First-principles data

When epsilon-SnCu3 [Pmmn] is calculated with PET-OMAD-S (machine-learned potential), the formation enthalpy is -0.02 eV per atom. Experiment gives it a formation enthalpy of -32.8 kJ/mol (orthorhombic Cu3Ti type).
We ran rev-vdW-DF2 on SnKSe3 [P-1] (remark: doubtful: it includes the strain energy of another functional's geometry) and found that its formation enthalpy is -0.63 eV per atom.
We ran PET-OMat-S (machine-learned potential) on MnCd3Se4 [R3m] (remark: not the ground state) and found that its formation enthalpy is -0.57 eV per atom.
We ran LDA on ZnMgGe2As4 [I-4] and found that its formation enthalpy is -0.17 eV per atom.
We ran LDA on V4Ta2C3 [P3m1] (remark: doubtful: it includes the strain energy of another functional's geometry) and found that its formation enthalpy is -0.53 eV per atom.
When CoGa2S4 [I-4] is calculated with HSE06, the formation enthalpy is -0.86 eV per atom.
When MgZn5S4Te2 [P3m1] is calculated with r2SCAN, the formation enthalpy is -0.83 eV per atom.
When AlIrHfMg [F-43m] is calculated with SCAN, the formation enthalpy is -0.67 eV per atom.
We ran r²SCAN+D4 on CuBiO2 [C2/m] (remark: doubtful: it includes the strain energy of another functional's geometry) and found that its formation enthalpy is -0.92 eV per atom.
When In2Se2S [Cm] is calculated with HSE06+D3(BJ), the formation enthalpy is -0.68 eV per atom.
When RbBTiO4 [F-43m] is calculated with SCAN, the formation enthalpy is -2.90 eV per atom.
We ran PET-MAD-S 1.6+D3(BJ) (machine-learned potential) on Lu2InGaN4 [Amm2] and found that its formation enthalpy is -1.02 eV per atom.
When Al2Si2TeS [P2/m] is calculated with optPBE-vdW, the formation enthalpy is -0.50 eV per atom.
When In2Cu4TiHf [P4/mmm] is calculated with SCAN, the formation enthalpy is -0.22 eV per atom.
We ran HSE06 on Ga4NP2As [Pmm2] and found that its formation enthalpy is -0.36 eV per atom.
When Mo2GeSi3 [P4/mmm] is calculated with HSE06, the formation enthalpy is -0.44 eV per atom.